* N dangling bond (backed by two Si) with added H near the interface of SiO2 on Si3N4 (model 2), z = 1.2 Å into amorphous Si$_{3}$N$_{4}$, with z = 0 at interface 2: HISS (remark: one site in one model; one charge is only metastable; a lower structure may be missing; the same calculation in HSE06 missed its lab check) ε(+1/0) − E$_{VBM}$, a-Si$_{3}$N$_{4}$ -1.29 eV